DFT results

[rev-vdW-DF2] (CH3)3CNH2(ads) on CO-precovered Ru(0001) with a CO areal density of 7.9 × 10^14 cm⁻², in-plane cell area 1.02 nm²: net QTAIM charge on the adsorbate = 0.30 e, change in work function due to adsorption = -0.78 eV, highest harmonic wavenumber of the adsorbate = 3305 cm^-1
[rev-vdW-DF2] Rh(C2H4)2(C5H7O2) on CO-precovered Rh(211) (7.3 CO per nm²), 1.78 nm² cell, acac: acetylacetonate: net QTAIM charge on the adsorbate = 0.42 e, change in work function due to adsorption = -1.32 eV, highest harmonic wavenumber of the adsorbate = 3151 cm^-1